Calculated properties

ordered HfTa0.5Nb0.5Ge [No. 71] by r2SCAN → lowest zone-center optical phonon frequency (negative if imaginary) 92.44 cm-1
TiAlC2 [No. 123], on the lattice of HfAlC2 by LDA → lowest zone-center optical phonon frequency (negative if imaginary) 132.9 cm-1
HgGa2S2Se2 [No. 5] by PBEsol → lowest zone-center optical phonon frequency (negative if imaginary) 48.92 cm-1
In5Al2P4As3 [No. 160], +2.4% biaxial strain in the (0001) plane by r2SCAN → lowest zone-center optical phonon frequency (negative if imaginary) 31.07 cm-1
La2Ge2Se [No. 166], +1.5% shear strain between [0001] and [11-20] by PET-OMat-S (machine-learned potential) → lowest zone-center optical phonon frequency (negative if imaginary) 83.39 cm-1
BaIrSiO6 [No. 149], +2% uniaxial strain along [11-20] by SevenNet-l3i5 (machine-learned potential) → lowest zone-center optical phonon frequency (negative if imaginary) 82.93 cm-1
CsKCdO2 [No. 12] by PBEsol → lowest zone-center optical phonon frequency (negative if imaginary) 34.89 cm-1
ordered Mg0.2Zn0.8Se0.8Te0.2 [No. 44] by PET-MAD-S 1.6 (machine-learned potential) → lowest zone-center optical phonon frequency (negative if imaginary) 45.86 cm-1
ordered PbZr0.5Hf0.5O3 [No. 160] by r2SCAN → lowest zone-center optical phonon frequency (negative if imaginary) -49.44 cm-1
K4GaBr5 [No. 79], +1% biaxial strain in the (001) plane by r2SCAN → lowest zone-center optical phonon frequency (negative if imaginary) 36.65 cm-1, relative permittivity ε_r (electronic contribution, averaged over directions) 2.834, polarization-averaged long-wavelength refractive index 1.684, n_e − n_o 0.017
Sr2CAs2ClBr [No. 8], -1% uniaxial strain along [010] by PBEsol → lowest zone-center optical phonon frequency (negative if imaginary) 33.68 cm-1
CaCuSi3 [No. 107] by SevenNet-0 (machine-learned potential) → lowest zone-center optical phonon frequency (negative if imaginary) -26.72 cm-1